Computed values

amorphous InGaZnO4, In atom (bonded to 5 O; to 6 O without the defect; 2.54 Å from the defect) at an O vacancy (charge 0; the missing O was bonded to 1 In, 1 Ga and 1 Zn; nearest metals Zn at 1.7 Å, Ga at 1.7 Å, In at 2.5 Å, Ga at 2.6 Å and In at 2.9 Å) by DFT (r2SCAN) (remark: not checked against measurements; a learned potential made the glass; includes a lasting rearrangement of the glass; with the core hole its sign may differ) => In 1s BE shift (initial state only) vs. mean In BE of the defect-free film 0.51 eV, initial-state In 1s core-level binding energy shift relative to the same atom in the defect-free structure 0.47 eV